Calculated properties

amorphous HfO2 surface at a coverage of 6.7 OH per nm², N atom (bonded to 3 C; one of 2 alike) of intact adsorbed 1,3-dimethylimidazol-2-ylidene, coverage 0.84 per nm² by r²SCAN ΔSCF on r²SCAN+rVV10 geometries (remark: its lab check passed, but had no case like this; one small patch, and a learned potential made the glass) -> core-level N 1s binding energy (from the vacuum level of the adsorbate-free surface, calibrated to one measured line) 405.68 eV
gas-phase reaction Zn(EtCp)2 → Zn(EtCp) + EtCp by a collision-limit estimate on PBE0-D3(BJ) (remark: not checked against measurements) -> log10 of an upper bound on the high-pressure rate constant in s⁻¹ (200 °C) -5.8, log10 of an upper bound on the high-pressure rate constant in s⁻¹ (300 °C) -1.2, log10 of an upper bound on the high-pressure rate constant in s⁻¹ (400 °C) 2.1
α-PbO2 phase of TiO2 with 2 erbium in place of titanium and 1 oxygen vacancy per 8 formula units, lowest arrangement found, stress-free, space group P1 by r²SCAN+rVV10 (remark: not checked against measurements; the α-PbO2-type cell is probably only metastable; the α-PbO2-type cell is partly reconstructed; the α-PbO2-type cell's phonons weren't tested) -> shortest lattice constant 4.692 Å, middle lattice constant 5.073 Å, longest lattice constant 5.366 Å, volume per formula unit 31.84 Å³, largest displacement from an ideal site 0.92 Å
the gas-phase ion-pair formation e⁻ + CHF2CF2CHF2 → CHF2CF2⁻ + CHF2⁺ + e⁻, parent molecule: 1,1,2,2,3,3-hexafluoropropane by B2GP-PLYP-D3(BJ)//ωB97X-D3(BJ) (remark: not checked against measurements) -> thermochemical threshold energy at 0 K 11.01 eV
gas-phase ion-pair formation e⁻ + Ti(vinyl)4 → Ti(vinyl)3⁺ + C2H3⁻ + e⁻ by B2GP-PLYP-D3(BJ)//ωB97X-D3(BJ) (remark: not checked against measurements) -> thermochemical threshold energy at 0 K 8.19 eV
wurtzite Ga0.75Sc0.25N with Gd on 12.5% of the cation sites, stress-free, one quasi-random Ga30Sc12Gd6N48 cell by r²SCAN+rVV10 -> density 5.751 g/cm³, effective polar phonon frequency (perpendicular to c) 509 cm-1, effective polar phonon frequency (along c) 419 cm-1
non-crystalline In–Ga–Zn oxide with [In]:[Ga]:[Zn] = 1:1:2, H atom (neighbours Ga at 1.55 Å (which has 3 O), Zn at 1.97 Å (4 O); nearest O at 2.44 and 2.79 Å) at an O vacancy holding one H (charge -1; as H on metal; the missing O was bonded to 2 Ga and 1 Zn; nearest metals Ga at 1.6 Å, Zn at 2.0 Å, In at 3.0 Å, Zn at 3.2 Å and Zn at 3.4 Å) by HSE06 on r²SCAN geometries (remark: such values missed their lab check, which had only other elements; a learned potential made the glass; it may ionize in a larger cell; metals trap two of the electrons, and in HSE06 such forms are almost never as stable as charge +1; includes a lasting rearrangement of the glass) -> quadrupole coupling C_Q of ²H 0.080 MHz, field-gradient asymmetry η 0.11
alpha-GaN, interstitial N, net spin 1 μB at charge +2 and 2 μB at charge +1 by HISS (remark: such values missed their lab check) -> vertical emission energy if radiative (electron capture at charge +2) 2.22 eV, vertical photoionization energy (hole release from charge +2) 1.84 eV
MoF3(ads) → MoF2(ads) + F(ads) on Si-terminated Mo5Si3(110) by RPBE//rev-vdW-DF2 -> activation barrier from the adsorbed reactant 0.17 eV
orthorhombic Mo2C, r2SCAN structure, axes a < c < b by r²SCAN + Boltzmann transport with a constant mean free path (remark: this method missed its lab check; the bands' parts of the mean Hall coefficient nearly cancel, so unequal scattering could change even its sign) -> ordinary weak-field Hall coefficient at 295 K (negative if electron-like) (field along a) -3.19 ×10⁻¹⁰ m³/C, ordinary weak-field Hall coefficient at 295 K (negative if electron-like) (field along b) 1.24 ×10⁻¹⁰ m³/C, ordinary weak-field Hall coefficient at 295 K (negative if electron-like) (field along c) -1.28 ×10⁻¹⁰ m³/C, ordinary weak-field Hall coefficient at 295 K (negative if electron-like) (averaged over directions) -1.08 ×10⁻¹⁰ m³/C
Si dangling bond (backed by two Ge and one Si) with B in place of the Si near the interface of HfO2/SiO2 on Si0.75Ge0.25(001) strained to Si, 0.6 Å into the Si0.75Ge0.25 from interface 4, the lower (001) face of Si0.75Ge0.25 against SiO2 by HISS (remark: one site in one model; shallow levels aren't counted) -> stable charge with the Fermi level at the VBM of Si0.75Ge0.25 0.00 e, stable charge with the Fermi level at the CBM of Si0.75Ge0.25 -1 e
α-quartz SiO2 [P3221], C on O's site, charge -1, spin 1/2, about C1 symmetry, nucleus: O with 2 Si at 1.60 to 1.65 Å, 2.81 Å from the atom with the most spin by DD-PBE0 on HSE06 geometries -> isotropic ¹⁷O hyperfine coupling a -9.15 MHz, axial ¹⁷O hyperfine coupling b (A∥ = a + 2b) -4.56 MHz, quadrupole coupling eQVzz/h of ¹⁷O -5.11 MHz, net spin on the atom (in its Voronoi cell) 0.027 electrons
TaCl4* dissociation to TaCl3* + Cl* over ε-TaN(10-11) with N termination by RPBE//rev-vdW-DF2 -> activation barrier from the adsorbed reactant 0.17 eV
AlN (wurtzite), Lu content 16.7% of cation sites, stress-free, one quasi-random Al40Lu8N48 cell, single domain by r²SCAN+rVV10 (remark: not checked against measurements) -> elastic constant C11 335 GPa, elastic constant C12 142 GPa, elastic constant C13 122 GPa, elastic constant C33 291 GPa, elastic constant C44 103 GPa
InGaZnO4 in the amorphous phase, Ga atom (bonded to 5 O at 1.84 to 2.08 Å), defect-free, quenched sample 6 by r²SCAN with semicore states (remark: such values missed their lab check; a learned potential made the glass) -> quadrupole coupling C_Q of ⁷¹Ga 14.5 MHz
gaseous CO, name: carbon monoxide by ωB97M-V without VV10//ωB97X-D3(BJ) -> dipole moment 0.07 D
HfZrO4 [Pc], F on O's site next to a vacancy of O, polar orthorhombic phase, Hf and Zr in alternate (001) planes, charge 0, spin 1/2, on the O site with 2 Hf and 1 Zr at a mean 2.11 Å and the O site with 2 Hf and 2 Zr at a mean 2.19 Å, about C1 symmetry, nucleus: Zr with 6 O at 2.05 to 2.27 Å, 3.53 Å from the atom with the most spin by DD-PBE0 on HSE06 geometries (remark: not checked against measurements) -> quadrupole coupling eQVzz/h of ⁹¹Zr -22.0 MHz
cyclopentadienyl (Cp) adlayer on Co/Si-terminated CoSi2(110), 1.21 nm² cell by r²SCAN+rVV10//rev-vdW-DF2 (remark: not checked against measurements) -> mean formation energy per adsorbate (0.8 per nm², against CH4(g) and H2(g)) 5.46 eV, mean formation energy per adsorbate (1.6 per nm², against CH4(g) and H2(g)) 5.43 eV, mean formation energy per adsorbate (2.5 per nm², against CH4(g) and H2(g)) 5.43 eV, mean formation energy per adsorbate (3.3 per nm², against CH4(g) and H2(g)) 5.70 eV, mean formation energy per adsorbate (4.1 per nm², against CH4(g) and H2(g)) 6.20 eV
Si2H6* on Ir(111) at an acac precoverage of 3.1 nm⁻², 1.61 nm² cell, acac: acetylacetonate by optB88-vdW//rev-vdW-DF2 (remark: the same calculation in rev-vdW-DF2 missed its lab check on clean surfaces; it may split as it lands; the layer has a lower arrangement that the search missed; the search may have missed a lower arrangement of the layer) -> adsorption energy (negative if bound) -0.44 eV
zinc-blende AlAs [F-43m], Br on As's site by r²SCAN with HSE06 band edges -> zero phonon line (hole capture at charge +1) 1.58 eV, relaxation energy (hole capture at charge +1) 0.49 eV, mean phonon energy (hole capture at charge +1) 27 meV, lower bound on the Huang Rhys factor (hole capture at charge +1) 18.1, classical barrier to nonradiative capture (hole capture at charge +1) 0.62 eV, emission width at 300 K (hole capture at charge +1) 0.39 eV
non-crystalline In–Ga–Zn oxide with [In]:[Ga]:[Zn] = 1:3:6, Ga atom (neighbours O at 1.78, 1.80 and 1.85 Å; H at 1.78 Å; nearest metal Zn at 3.04 Å; 1.78 Å from the defect) at an O vacancy holding one H (charge -1; as H on metal; the missing O was bonded to 1 Ga and 3 Zn; nearest metals Ga at 1.8 Å, Zn at 1.9 Å, Zn at 2.2 Å, Zn at 2.6 Å and Zn at 3.3 Å) by r2SCAN (remark: not checked against measurements; a learned potential made the glass; metals trap two of the electrons, and in HSE06 such forms are almost never as stable as charge +1; without the cell's charged background, about 0.2 eV higher per unit of positive charge; with the core hole its sign may differ) -> initial-state Ga 1s binding-energy shift (relative to its element's mean in the defect-free film) 0.70 eV, initial-state Ga 1s binding-energy shift (relative to the same atom without the defect) 0.81 eV
a Si vacancy near the interface of pseudomorphic Si0.75Ge0.25 on Si(001), 0.7 Å into the Si from interface 1, at a site bonded to 4 Si by HSE06 (remark: one site in one model; a nearby site is lower; a lower state of another sort isn't counted; this method missed its lab check) -> effective correlation energy U (charge +1) 0.13 eV, effective correlation energy U (charge 0) 0.55 eV, effective correlation energy U (charge -1) 0.07 eV
an adlayer of atomic Cl on Si-terminated MnP-type RhSi(011) (axes b < a < c), 1.58 nm² cell by rev-vdW-DF2 -> work function (5.1 per nm²) 5.99 eV, mean Bader charge per adsorbate (5.1 per nm²) -0.70 e, work function (6.3 per nm²) 6.02 eV, mean Bader charge per adsorbate (6.3 per nm²) -0.63 e, work function (7.6 per nm²) 6.03 eV, mean Bader charge per adsorbate (7.6 per nm²) -0.58 e
amorphous In-Ga-Zn oxide (In:Ga:Zn = 1:4:1), Ga atom (bonded to 4 O; 3.60 Å from the defect) at an O vacancy holding one H (charge +1; as H on metal; the missing O was bonded to 3 Ga; nearest metals Ga at 1.8 Å, Ga at 2.0 Å, Ga at 2.1 Å, Ga at 2.8 Å and Ga at 3.4 Å) by r2SCAN (remark: such values missed their lab check; a learned potential made the glass) -> quadrupole coupling C_Q of ⁷¹Ga -17.0 MHz, field-gradient asymmetry η 0.39
the reaction TaCl4* → TaCl3* + Cl* on Si-terminated TaSi2(10-12) by r²SCAN+rVV10//rev-vdW-DF2 (remark: the same calculation in rev-vdW-DF2 missed its lab check) -> activation barrier from the adsorbed reactant 0.01 eV
amorphous In-Zn oxide (In:Zn = 2:1), O atom (bonded to 3 In at 2.06 to 2.12 Å), defect-free, quenched sample 2 by r²SCAN with semicore states (remark: such values missed their lab check; a learned potential made the glass) -> quadrupole coupling C_Q of ¹⁷O 3.88 MHz
non-crystalline In–Ga–Zn oxide with [In]:[Ga]:[Zn] = 4:1:1, O atom (neighbours Ga at 1.88 Å (which has 4 O), In at 2.10 Å (5 O), In at 2.11 Å (4 O); 2.62 Å from the defect) at an O vacancy (charge 0; the missing O was bonded to 4 In; nearest metals In at 1.7 Å, In at 1.9 Å, In at 2.4 Å, In at 2.7 Å and In at 3.5 Å), 1 eV broadening, energy scale calibrated to ZnO's measured peak by r²SCAN with a full core hole (remark: such values missed their lab check; a learned potential made the glass) -> onset of the O K-edge absorption (where the cross-section reaches 0.25 Mb) 531.85 eV, centroid of the O K-edge absorption (over 528 to 548 eV) 538.22 eV, peak energy of the O K-edge absorption (1st of 2 peaks) 534.9 eV, peak energy of the O K-edge absorption (2nd of 2 peaks) 545.4 eV
the aqueous cleavage of the Ga-O bond of Ga(OH)F(H2O)-OGa(OH)2(H2O) (a cluster model of Ga2O3) by HF with H3O⁺, 3 further explicit waters, etchant at 1 mol/L, its parts already together, a path on which the metal first binds the new group by r²SCAN-D4/SMD//B3LYP-D4 (remark: this method missed its lab check; includes the metal's uptake of water; the metal may hold too few waters; forms with a further bridge, which can be much lower, were left out) -> Gibbs energy of the reactant complex relative to the separated reactants (25 °C) -45.9 kJ/mol, Gibbs energy of the first transition state relative to the separated reactants (Ga-F forms, 25 °C) -29.4 kJ/mol, Gibbs energy of the intermediate relative to the separated reactants (with the bond whole and a new group other than water on the metal, 25 °C) -74.5 kJ/mol, Gibbs energy of the second transition state relative to the separated reactants (Ga-O breaks and H transfer, 25 °C) -37.2 kJ/mol, Gibbs energy of the product complex relative to the separated reactants (25 °C) -47.8 kJ/mol
In2O3 in the amorphous phase, O atom (neighbours In at 2.13 Å (which has 5 O), In at 2.15 Å (6 O), In at 2.51 Å (6 O), In at 2.54 Å (6 O); 1.97 Å from the defect) at an O vacancy (charge +2; the missing O was bonded to 4 In; nearest metals In at 2.0 Å, In at 2.4 Å, In at 2.5 Å, In at 2.7 Å and In at 3.2 Å) by LAK on r²SCAN geometries (remark: such values missed their lab check; a learned potential made the glass; includes a lasting rearrangement of the glass) -> quadrupole coupling C_Q of ¹⁷O -1.39 MHz, field-gradient asymmetry η 0.88
the reaction IrCl2* + H* → IrCl* + HCl* on Si-terminated IrSi(011) (axes b < a < c) by rev-vdW-DF2 (remark: this method missed its lab check) -> activation barrier from the separately adsorbed reactants 1.17 eV
Hf0.5Zr0.5O2 in the polar orthorhombic Pca2_1 structure with Y replacing 6.25% and Ge replacing 3.12% of the cations, charge-balanced by vacancies on 1.56% of the O sites, stress-free, one quasi-random Zr15Hf14Y2GeO63 cell, uniform polarization reversal with the polar and spacer layers swapping roles by r²SCAN+rVV10 -> mean travel of the anions relative to the cations 0.501 Å, effective charge of an anion over its travel -1.96 e
fcc Rh symmetric tilt Σ5 (210)/[001] GB with Mo solute, substituting for Rh 1.1 Å from the boundary plane, one solute atom per 0.81 nm² by r2SCAN (remark: this method missed its lab check) -> segregation energy from a substitutional site in bulk Rh (negative if bound) -0.07 eV